Computed values

## C1 Si1 (space group #156), under uniaxial strain of +2% in the [1-100] direction, other dimensions fixed
r2SCAN results
harmonic average of the effective mass of holes over crystal directions: 0.535 m₀
median of the energy distribution of optical transitions: 7.866 eV
strain energy Es: 6.588 meV atom⁻¹
uniaxial stress σ (positive in tension): 10.18 GPa
experimental value: unstrained C1 Si1 (6H, P63mc): hole mass = 1 m_e

## SrPbW2O8 (space group I-4)
TPSS results
harmonic average of the effective mass of holes over crystal directions: 2.273 m₀